| crystal | space group | functional | remark | enthalpy of mixing ΔH_mix from the P4/mmm end members MgFeNi2C and AlFeNi2C [meV/atom] |
|---|---|---|---|---|
| MgAlFe2Ni4C2 | I4/mmm | rev-vdW-DF2 | doubtful: it includes the strain energy of another functional's geometry | -8.764 |